Simulation summary

Q: What does PBE+U give for Ag6MnV2F18 in P-1, no. 2?
A: The formation energy from the elements is -2.18 eV atom⁻¹.